Simulation summary

Compound; Case; Functional; Remark; Average ion-clamped dielectric constant ε∞
tetragonal (P42/nmc) phase of HfO2 doped with Mg on 3.12% of cation sites, with 1.56% of the O sites vacant for charge compensation; epitaxial constraint: polar phase (111), biaxial strain -2%, orientation of lowest energy for this phase, 1 SQS, Hf31MgO63; DFT-PBEsol; "not checked against measurements; the tetragonal cell is distorted, and is tetragonal only on average"; 5.06